Computed values

* GaSe, sheet: LDA (remark: doubtful: it includes the strain energy of another functional's geometry) formation energy from the elements -0.50 eV per atom